initially clean beta-Si₃N₄(101̄0) after adsorption of 0.8 × 10¹⁴ HCl molecules/cm², 1.32 nm² cell / r²SCAN+rVV10 (remark: a rebuilt layer, which a real surface needn't reach; from a provisional projection) / mean Cl-Si ICOHP (added Cl bonded to 1 Si): -7.88 eV / mean Cl-Si bond order ICOBI (added Cl bonded to 1 Si): 0.89
Si(111)-H surface (one H on each top Si atom) at an adsorbed HCl coverage of 3.5 per nm², 1.15 nm² cell / r²SCAN+rVV10 (remark: a rebuilt layer, which a real surface needn't reach; from a provisional projection) / mean Cl-Si ICOHP (added Cl bonded to 1 Si): -7.15 eV / mean Cl-Si bond order ICOBI (added Cl bonded to 1 Si): 0.88
α-quartz SiO₂(0001) after exchange of 1.4 O/nm² for Cl at a Cl:O ratio of 2:1, starting from the bare siloxane termination, 1.44 nm² cell / r²SCAN+rVV10 (remark: a rebuilt layer, which a real surface needn't reach; from a provisional projection) / mean Cl-Si ICOHP (added Cl bonded to 1 Si): -8.31 eV / mean Cl-Si bond order ICOBI (added Cl bonded to 1 Si): 0.91
4H-SiC(0001) with 6.1 Cl atoms/nm² in place of OH in an initial monolayer of one OH per surface Si, 0.98 nm² cell / r²SCAN+rVV10 (remark: from a provisional projection; on the hexagonally stacked one of this polytype's two terraces; the starting surface has a lower form) / mean Cl-Si ICOHP (added Cl bonded to 1 Si): -7.62 eV / mean Cl-Si bond order ICOBI (added Cl bonded to 1 Si): 0.89